{"formula": "aqueous reaction Si(OH)₃-NHSiH₃ + HF + H₃O⁺ (Si–N cleavage, silicon nitride cluster model)", "case": "associative route in 1 M pre-associated etchant with 3 extra explicit solvent waters", "xc": "ωB97M-V/C-PCM//B3LYP-D4", "remark": "this method missed its lab check; ωB97M-V's Si-N barriers are far below those from measured etch rates", "Gibbs free energy of activation ΔG‡ at 25 °C for the greatest climb from the reactants or any previously reached minimum [kJ mol⁻¹]": 23.2, "log10 k (Eyring, per bond, k in s⁻¹, 25 °C, 1 M preassociated etchant)": 8.7}
{"formula": "the aqueous cleavage of the Ge-Si bond of GeH-Si at a corner of a ten-atom cage cut from silicon and capped with H, as on a (111) face, with Si elsewhere (a cluster model of SiGe) by HF2⁻", "case": "3 further explicit waters, etchant at 1 mol/L, direct path with no adduct", "xc": "PBE0-D3(BJ)/SMD//B3LYP-D4", "remark": "this method missed its lab check; ωB97M-V's barriers for Ge and SiGe are far above those from measured etch rates", "Gibbs free energy of activation ΔG‡ at 25 °C for the greatest climb from the reactants or any previously reached minimum [kJ mol⁻¹]": 178.1, "per-bond log10 TST rate (rate in s⁻¹) for 1 M etchant at T = 25 °C": -18.4}
{"formula": "Ge–Sn bond cleavage in GeF₃-SnH₃ (a cluster model of GeSn) by F⁻ in aqueous solution", "case": "3 additional explicit H₂O, etchant at 1 mol L⁻¹, associative reaction path", "xc": "PBE0-D3(BJ)/SMD//B3LYP-D4", "remark": "this method missed its lab check", "Gibbs free energy of activation ΔG‡ at 25 °C for the greatest climb from the reactants or any previously reached minimum [kJ mol⁻¹]": 115.7, "per-bond log10 TST rate (rate in s⁻¹) for 1 M etchant at T = 25 °C": -7.5}
{"formula": "Si–F bond-breaking reaction of Si(SiH₃)₃–F, a cluster model for Si following halogen-based etching, with OH⁻(aq)", "case": "2 additional explicit H₂O, etchant at 1 mol L⁻¹, associative reaction path", "xc": "DLPNO-CCSD(T)/CBS//B3LYP-D4 plus ωB97M-V/SMD solvation", "remark": "this method missed its lab check; rough, as its top isn't a saddle", "Gibbs free energy of activation ΔG‡ at 25 °C for the greatest climb from the reactants or any previously reached minimum [kJ mol⁻¹]": 36.7, "per-bond log10 TST rate (rate in s⁻¹) for 1 M etchant at T = 25 °C": 6.4}
{"formula": "OH⁻ attack on cluster-modeled low-k organosilicate (Si(CH₃)₂(OH)-CH₃) in water with Si-C bond rupture", "case": "microsolvated by 3 additional H2O, c(etchant) = 1 mol/L, direct path without an adduct", "xc": "ωB97M-V/C-PCM//B3LYP-D4", "remark": "this method missed its lab check; B3LYP-D4 and ωB97M-V disagree, so the saddle may be misplaced", "Gibbs free energy of activation ΔG‡ at 25 °C for the greatest climb from the reactants or any previously reached minimum [kJ mol⁻¹]": 147.9, "per-bond log10 TST rate (rate in s⁻¹) for 1 M etchant at T = 25 °C": -13.1}
{"formula": "aqueous SiH(SiH₃)₂-SiH₃ + H2O reaction assisted by HF (Si–Si cleavage in a cluster model of silicon)", "case": "microsolvated by 3 additional H2O, c(etchant) = 1 mol/L, direct path without an adduct", "xc": "DLPNO-CCSD(T)/CBS//B3LYP-D4 plus ωB97M-V/SMD solvation", "remark": "this method missed its lab check", "Gibbs free energy of activation ΔG‡ at 25 °C for the greatest climb from the reactants or any previously reached minimum [kJ mol⁻¹]": 175.3, "per-bond log10 TST rate (rate in s⁻¹) for 1 M etchant at T = 25 °C": -17.9}
{"formula": "the aqueous cleavage of the Si-O bond of Si(OH)2-O in the ring Si(OH)2O(SiH2O) (a cluster model of strained SiO2) by HF", "case": "3 further explicit waters, etchant at 1 mol/L, associative path", "xc": "LC-ωPBE-D3(BJ)/SMD//B3LYP-D4", "remark": "this method missed its lab check", "Gibbs free energy of activation ΔG‡ at 25 °C for the greatest climb from the reactants or any previously reached minimum [kJ mol⁻¹]": 33.4, "per-bond log10 TST rate (rate in s⁻¹) for 1 M etchant at T = 25 °C": 6.9}
{"formula": "aqueous cleavage of the Si-O bond of Si(OH)2-O in the ring Si(OH)2O(SiH2O)4 (a cluster model of SiO2) by water", "case": "+3 explicit H2O, pure H2O, associative", "xc": "r2SCAN-D4/SMD//B3LYP-D4", "remark": "this method missed its lab check", "Gibbs free energy of activation ΔG‡ at 25 °C for the greatest climb from the reactants or any previously reached minimum [kJ mol⁻¹]": 69.3, "log10 of the pseudo-first-order Eyring rate constant per bond in s⁻¹ at 25 °C in pure water": 0.7}
{"formula": "Si cluster model Si(SiH₃)₂F-H undergoing Si-H oxidation by aqueous HO₂⁻", "case": "with 3 extra water molecules treated explicitly, 1 mol L⁻¹ etchant, oxidation via a multistep mechanism", "xc": "ωB97M-V/C-PCM//B3LYP-D4", "remark": "this method missed its lab check; probably too high, as this functional overestimates saddles with a long O-O bond", "Gibbs free energy of activation ΔG‡ at 25 °C for the greatest climb from the reactants or any previously reached minimum [kJ mol⁻¹]": 74.3, "per-bond log10 TST rate (rate in s⁻¹) for 1 M etchant at T = 25 °C": -0.2}
{"formula": "OH⁻ attack on a Si(OH)₃-NHCH₃ cluster representing SiCN with Si–N bond rupture in aqueous medium", "case": "3 additional explicit waters, etchant concentration 1 mol/L, associative mechanism, alternative to the lowest-energy path located", "xc": "r2SCAN-D4/SMD//B3LYP-D4", "remark": "this method missed its lab check; ωB97M-V's Si-N barriers are far below those from measured etch rates", "Gibbs free energy of activation ΔG‡ at 25 °C for the greatest climb from the reactants or any previously reached minimum [kJ mol⁻¹]": 49.0}
{"formula": "aqueous cleavage of the Si-O bond of SiH-O at a corner of the cage Si4O6, whose other corners bear H (a cluster model of hydrogen silsesquioxane) by water", "case": "+3 explicit H2O, pure H2O, associative", "xc": "ωB97M-V/SMD//B3LYP-D4", "remark": "this method missed its lab check", "Gibbs free energy of activation ΔG‡ at 25 °C for the greatest climb from the reactants or any previously reached minimum [kJ mol⁻¹]": 52.9, "log10 of the pseudo-first-order Eyring rate constant per bond in s⁻¹ at 25 °C in pure water": 3.5}
{"formula": "the aqueous cleavage of the Si-O bond of Si(OSiH3)(OH)2-OH (a cluster model of SiO2) by HF with H3O⁺", "case": "3 further explicit waters, etchant at 1 mol/L, its parts already together, an alternative to the lowest path found, associative path", "xc": "ωB97M-V/C-PCM//B3LYP-D4", "remark": "this method missed its lab check", "Gibbs free energy of activation ΔG‡ at 25 °C for the greatest climb from the reactants or any previously reached minimum [kJ mol⁻¹]": 76.9}